First-principles data

crystal	case	functional	remark	quadrupole coupling C_Q of ¹⁷O [MHz]
non-crystalline InGaZnO4	O atom (bonded to 2 In, 1 Ga and 1 Zn; 2.78 Å from the defect) at interstitial H (charge +1; as a hydroxyl; nearest metals Ga at 2.6 Å, In at 2.6 Å, Zn at 2.6 Å, Zn at 2.9 Å and Ga at 3.2 Å)	LAK on r2SCAN geometries	such values missed their lab check; a learned potential made the glass; includes a lasting rearrangement of the glass	-0.70